1. tetragonal lithium manganese dioxide (LiMnO2) [I-42d]: r2SCAN+U magnetic moment per atom 0.00 μB per atom